Al2SiSe (R-3m) by PBEsol -> cell volume per atom 18.2 Å³/atom